r2SCAN+rVV10 run on Ga2O3 with an amorphous structure, reaction Ga-O + HF → Ga-F + H-O of one molecule with one Ga-O bond, in the product for a single 1.78 Å bond picked because its product lies low, with 4 O on the attacked Ga and 2 Ga on the leaving O at 140° to the bond (remark: a learned potential made the glass; other bonds change too; the molecule falls apart with no barrier; the attacked bond doesn't fully break) finished: net Bader charge of the gallium atom under attack = 2.03 e, net Bader charge on the departing O = -1.32 e, QTAIM charge of the molecule's F atom = -0.80 e, transferred-H Bader charge = 0.65 e
r2SCAN+rVV10 run on InGaZnO4 with an amorphous structure, reaction Ga-O + HBr → Ga-Br + H-O of one molecule with one Ga-O bond, at one 1.87 Å bond picked for a low transition state, with the attacked Ga bonded to 5 O, and the leaving O to 2 Ga and 1 Zn at angles of 115° and 123° to the bond, before the molecule comes (remark: a learned potential made the glass) finished: net Bader charge of the gallium atom under attack = 1.94 e, net Bader charge on the departing O = -1.29 e